First-principles data

Pb₃SnTe₄ (space group C2/m), -0.5% biaxial strain in the (001) plane | MS2 | hole mass (harmonic mean over directions) 0.092 m_e
MgCd₄Te₅ (space group R3m) | PBEsol | hole mass (harmonic mean over directions) 0.193 m_e